Computed values

## the gas-phase dissociative electron attachment e⁻ + SF5 → SF4 + F⁻
PBE0-D3(BJ)//ωB97X-D3(BJ) results
remark: not checked against measurements
thermochemical threshold energy at 0 K: -1.45 eV

## F⁻ production by DEA to gas-phase TeOF4 with TeOF3 as the neutral fragment
r2SCAN-D4//ωB97X-D3(BJ) results
remark: not checked against measurements
thermochemical threshold energy at 0 K: -0.15 eV

## gas-phase dissociative ionization e⁻ + TeHMe → TeMe + H⁺ + 2 e⁻
CCSD(T)//ωB97X-D3(BJ) results
remark: not checked against measurements
thermochemical threshold energy at 0 K: 16.28 eV

## gas-phase dissociative ionization e⁻ + SiF(NHMe) → Si(NHMe)⁺ + F + 2 e⁻
CCSD(T)//ωB97X-D3(BJ) results
remark: not checked against measurements
thermochemical threshold energy at 0 K: 12.94 eV

## dissociative ionization of gas-phase SbBr2 by electron impact to give SbBr⁺ + Br + 2e⁻
r2SCAN-D4//ωB97X-D3(BJ) results
remark: not checked against measurements
thermochemical threshold energy at 0 K: 11.05 eV

## dissociative ionization of gas-phase CHBr2 by electron impact to give CHBr⁺ + Br + 2e⁻
B2GP-PLYP-D3(BJ)//ωB97X-D3(BJ) results
remark: not checked against measurements
thermochemical threshold energy at 0 K: 11.88 eV

## the gas-phase dissociative ionization e⁻ + EtNH2 → C2H5 + NH2⁺ + 2 e⁻, parent molecule: ethylamine
B2GP-PLYP-D3(BJ)//ωB97X-D3(BJ) results
remark: this method's mean absolute error is over its lab check's limit
thermochemical threshold energy at 0 K: 14.57 eV

## e + GaBr → Ga+ + Br- + e (ion-pair production, gas phase)
B2GP-PLYP-D3(BJ)//ωB97X-D3(BJ) results
remark: not checked against measurements
thermochemical threshold energy at 0 K: 6.90 eV

## gas-phase dissociative electron attachment e⁻ + HfF4(OMe2) → HfF4⁻ + Me2O
PBE0-D3(BJ)//ωB97X-D3(BJ) results
remark: not checked against measurements
thermochemical threshold energy at 0 K: 0.41 eV

## the gas-phase dissociative electron attachment e⁻ + OsI4 → OsI3 + I⁻
CCSD(T)//ωB97X-D3(BJ) results
remark: not checked against measurements
thermochemical threshold energy at 0 K: -0.85 eV

## the gas-phase dissociative electron attachment e⁻ + SnCl3 → SnCl2⁻ + Cl
ωB97M-V//ωB97X-D3(BJ) results
remark: not checked against measurements
thermochemical threshold energy at 0 K: 0.25 eV

## F⁻ production by DEA to gas-phase Si(CF3)F with Si(CF3) as the neutral fragment
r2SCAN-D4//ωB97X-D3(BJ) results
remark: not checked against measurements
thermochemical threshold energy at 0 K: 2.86 eV

## gas-phase dissociative electron attachment e⁻ + SbH2(NMe2) → SbH2⁻ + NMe2
PBE0-D3(BJ)//ωB97X-D3(BJ) results
remark: not checked against measurements
thermochemical threshold energy at 0 K: 0.63 eV

## OAc⁻ + Sn DEA channel of gaseous Sn(OAc)
B2GP-PLYP-D3(BJ)//ωB97X-D3(BJ) results
remark: not checked against measurements; an atom's spin-orbit lowering may be too small
thermochemical threshold energy at 0 K: 0.89 eV

## O⁻ production by DEA to gas-phase PtOF2 with PtF2 as the neutral fragment
PBE0-D3(BJ)//ωB97X-D3(BJ) results
remark: not checked against measurements
thermochemical threshold energy at 0 K: 1.11 eV

## dissociative electron attachment to gas-phase CClBr2I yielding CClBr2⁻ + I
PBE0-D3(BJ)//ωB97X-D3(BJ) results
remark: not checked against measurements
thermochemical threshold energy at 0 K: -0.51 eV

## the gas-phase dissociative ionization e⁻ + Si(O)H(OH) → SiH(OH)⁺ + O + 2 e⁻
B2GP-PLYP-D3(BJ)//ωB97X-D3(BJ) results
remark: not checked against measurements
thermochemical threshold energy at 0 K: 14.90 eV

## gas-phase dissociative electron attachment e⁻ + Hacac → CH3C(OH)CHCO + CH3⁻, parent molecule: acetylacetone (enol)
r2SCAN-D4//ωB97X-D3(BJ) results
remark: not checked against measurements
thermochemical threshold energy at 0 K: 3.67 eV

## electron-impact ion-pair formation from gas-phase AuBr3 giving rearranged AuBr2⁺ and Br⁻
PBE0-D3(BJ)//ωB97X-D3(BJ) results
remark: not checked against measurements; a ground state's spin is unsure
thermochemical threshold energy at 0 K: 7.91 eV

## the gas-phase dissociative ionization e⁻ + BaH2 → BaH⁺ + H + 2 e⁻
r2SCAN-D4//ωB97X-D3(BJ) results
remark: not checked against measurements
thermochemical threshold energy at 0 K: 7.14 eV

## gas-phase dissociative ionization e⁻ + Mo(NtBu)F → Mo(NtBu)⁺ + F + 2 e⁻
r2SCAN-D4//ωB97X-D3(BJ) results
remark: not checked against measurements
thermochemical threshold energy at 0 K: 12.18 eV

## gas-phase dissociative electron attachment e⁻ + Hnacnac → nacnac + H⁻, parent molecule: N,N'-dimethyl-2,4-pentanediimine (enamine), nacnac: the neutral radical of the N,N'-dimethyl-2,4-pentanediiminato ligand
B2GP-PLYP-D3(BJ)//ωB97X-D3(BJ) results
remark: not checked against measurements; spin-contaminated
thermochemical threshold energy at 0 K: 3.45 eV

## dissociative (e,2e) ionization of gas-phase Co(CO)2(NO)(PH3) to CO⁺ and neutral Co(CO)(NO)(PH3)
r2SCAN-D4//ωB97X-D3(BJ) results
remark: not checked against measurements
thermochemical threshold energy at 0 K: 15.86 eV

## the gas-phase dissociative ionization e⁻ + TiH(NHMe)3 → Ti(NHMe)3 + H⁺ + 2 e⁻
B2GP-PLYP-D3(BJ)//ωB97X-D3(BJ) results
remark: not checked against measurements
thermochemical threshold energy at 0 K: 16.38 eV